Calculations on those unreacted O-H bonds that were held in place (4 per cell) around the step O-HfCl3* + tBuOH → O-HfCl2(OtBu)* + HCl (earlier: HfCl4 binds at O-H and loses Cl as HCl) on α-cristobalite SiO2(101) with a single-silanol density of 4.9 nm⁻² (A_cell = 1.6 nm²) with finite-field PBEsol (remark: not checked against measurements; the product may have lower forms; each bond is taken as a local mode) yield a total IR intensity of their stretching modes after the reaction step (electric field normal to the surface) of 151 km/mol.